Calculations on Mo(NH3)(CO)/β-Mo2N(001) (mixed Mo/N termination) with optB88-vdW//rev-vdW-DF2 (remark: the same calculation in rev-vdW-DF2 missed its lab check) yield a formation energy relative to Mo(s), CH4(g), H2O(g), NH3(g) and H2(g) of 1.04 eV.
With r²SCAN+rVV10, we obtain for an N atom (in C4H12N2Si; bonded to 2 C and Si) of reacted SiH2(NMe2)2 (split into C4H12N2Si (on Rh) and 2 × H (on Rh)) on bare Rh(111) surface (coverage 1.01 per nm²) (remark: other products may be lower) a N–C bond length of 1.45 Å, a N–Si bond length of 1.71 Å and a perpendicular height above the outermost heavy atom of the adsorbate-free substrate of 3.4 Å.
Calculations on a metal with a share of the trapped electrons at an O vacancy holding one H (charge -1; with two electrons trapped on metals) in InGaZnO4 (amorphous, low density, 4.75 g/cm³) with r2SCAN meta-GGA (remark: such values missed their lab check, which had only other elements; a learned potential made the glass; some sites may ionize in a larger cell; some sites aren't minima in HSE06; some sites include a lasting rearrangement of the glass; most sites are probably less stable than at charge +1) yield a site-averaged magnitude of C_Q for ¹¹⁵In (26 sites with In in that position) of 287 MHz, a smallest absolute ¹¹⁵In quadrupole coupling constant C_Q among 26 sites where the atom is In of 118 MHz, a highest absolute value of C_Q(¹¹⁵In) across 26 sites occupied by indium of 454 MHz, a 1σ variation over 26 In sites in the unsigned ¹¹⁵In NMR quadrupolar coupling C_Q of 94 MHz, an unsigned ¹¹⁵In QCC (C_Q), avg. of the 5 sites with In–O CN of 2 of 367 MHz and an unsigned ¹¹⁵In QCC (C_Q), avg. of the 9 sites with In–O CN of 3 of 321 MHz.
With r²SCAN+rVV10, we obtain for B-doped, O-deficient tetragonal HfO2 (P42/nmc) with B on 12.5% of cation sites and compensating vacancies on 3.12% of O sites (stress-free, one quasi-random Hf28B4O62 cell) (remark: the tetragonal cell is distorted, and is tetragonal only on average) a Bader charge of B (average) of 2.42 e, a Bader charge of Hf (average) of 2.72 e and a Bader charge of O (average) of -1.39 e.